Computed values

## orthorhombic AuPdRhZr (Pmmm), +1.6% strain along the [010] axis, no transverse cell relaxation
PBEsol results
minimum optical phonon frequency ω_min at the Γ point (imaginary modes negative): 117.0 cm⁻¹

## RbCsAg3AuAs2 (Cm)
r2SCAN results
minimum optical phonon frequency ω_min at the Γ point (imaginary modes negative): 31.29 cm⁻¹

## triclinic BePPb₂Sb₃Zn (P1)
PET-OMat-S (machine-learned potential) results
minimum optical phonon frequency ω_min at the Γ point (imaginary modes negative): 44.62 cm⁻¹

## cubic NbPt₃ (Pm3̄m), ε_biax = -0.5% in the (001) plane
BEEF-vdW results
minimum optical phonon frequency ω_min at the Γ point (imaginary modes negative): 96.99 cm⁻¹

## CdGa2Se4 (P-42m), on the lattice of ZnGa2Se4
r2SCAN results
minimum optical phonon frequency ω_min at the Γ point (imaginary modes negative): 57.93 cm⁻¹

## trigonal GaSe₃Sn (P3̄1m)
LDA results
minimum optical phonon frequency ω_min at the Γ point (imaginary modes negative): 35.81 cm⁻¹

## orthorhombic MoNZr₂ (Immm)
PBEsol results
minimum optical phonon frequency ω_min at the Γ point (imaginary modes negative): 152.4 cm⁻¹

## monoclinic nickel(II) metaphosphate (NiP₂O₆) (C2/m), same cell size and shape as NiV₂O₆
PBEsol results
minimum optical phonon frequency ω_min at the Γ point (imaginary modes negative): -306.3 cm⁻¹